Calculated properties

Compound	Symmetry	Theory	Lowest q = 0 optical phonon frequency ν_opt (minus sign if imaginary) [cm^-1]
CdPSe3	R-3	MACE-MPA-0+D3(BJ) (machine-learned potential)	29.82